First-principles data

RPBE gives diffusion of the interstitial O along the Σ3 (111)[1-10] symmetric tilt grain boundary in fluorite NiSi2 (remark: not checked against measurements) a segregation energy from the same defect in bulk NiSi2 (negative if bound) of -1.70 eV.